## NaHgIn (Pnma)
DFT-r2SCAN results
net magnetic moment: 0.00 μB per atom